Simulation summary

phi-Mn3Al10 by r²SCAN -> α_a (300 K) 12.4 ppm/K, thermal expansion coefficient along the b axis at 300 K 12.4 ppm/K, c-axis CTE at 300 K 16.5 ppm/K
cubic Zn4SeS3 (P-43m) by r²SCAN -> clamped-ion dielectric permittivity ε(∞) 5.66, ε_ionic 3.13, refraction index 2.38, birefringence 0.000, sub-gap reflectivity R 0.166, electronic polarizability α_e 23.6 Å³ per formula unit
orthorhombic CuAlZrS4 (Imma), holes by r2SCAN+SOC (remark: The undoped crystal's own electrons and holes change the coefficient by 10 μV/K or more up to 10¹⁸ per cm³ at 300 K, up to 10¹⁹ at 600 K and up to 10²⁰ at 900 K, and the second set's often at heavier doping and lower temperature too. Those values, of which some even have their sign reversed, hang on the gap, and on giving electrons and holes the same relaxation time. r2SCAN usually makes a gap too narrow. HSE06 gives these bands a gap of 0.86 eV) -> peak τ-scaled power factor σS²/τ at 300 K 15 ×10¹⁰ W/(m K² s), peak τ-scaled power factor σS²/τ at 600 K 34 ×10¹⁰ W/(m K² s), peak τ-scaled power factor σS²/τ at 900 K 48 ×10¹⁰ W/(m K² s)
monoclinic RbKAgF6 (Cm) by r²SCAN -> average on-site harmonic force constant for rubidium 44 N/m, average on-site harmonic force constant for potassium 24 N/m, average on-site harmonic force constant for silver 609 N/m, average on-site harmonic force constant for fluorine 97 N/m